* baddeleyite-type HfO$_2$, F$_{\mathrm{O}}$-Sn$_{\mathrm{Hf}}$, charge 0, spin 1/2, on the O site with 3 Hf at a mean 2.08 Å, about C1 symmetry, nucleus: O with 2 Hf at 2.01 to 2.10 Å and 1 Sn at 2.05 Å, 2.05 Å from the atom with the most spin: r2SCAN on HSE06 geometries (remark: this charge is never the stable one) eQV_zz/h at the ¹⁷O nucleus -2.15 MHz, Voronoi spin population of the atom 0.073 electrons
* monoclinic ZrO$_2$, Si$_{\mathrm{Zr}}$-Va$_{\mathrm{O}}$, charge +1, spin 1/2, on the O site with 3 Zr at a mean 2.09 Å, about C1 symmetry, nucleus: O with 4 Zr at 2.12 to 2.34 Å, 2.12 Å from the atom with the most spin: r2SCAN on HSE06 geometries (remark: this charge is never the stable one) eQV_zz/h at the ¹⁷O nucleus -0.71 MHz, Voronoi spin population of the atom 0.013 electrons
* alpha-Al$_2$O$_3$, Ca$_{\mathrm{Al}}$-Cu$_{\mathrm{i}}$, charge -1, spin 1/2, about C3 symmetry, nucleus: O with 4 Al at 1.85 to 1.99 Å, 3.45 Å from the atom with the most spin, mean of 3 alike: r2SCAN on HSE06 geometries (remark: this charge is never the stable one) eQV_zz/h at the ¹⁷O nucleus 2.51 MHz, Voronoi spin population of the atom 0.004 electrons
* MgO (Fm-3m), Pt on Mg's site, charge +1, spin 1/2, about D4h symmetry, nucleus: O with 1 Pt at 2.06 Å and 5 Mg at 2.13 to 2.18 Å, 2.06 Å from the atom with the most spin, mean of 4 alike: r2SCAN on HSE06 geometries eQV_zz/h at the ¹⁷O nucleus -6.26 MHz, Voronoi spin population of the atom 0.011 electrons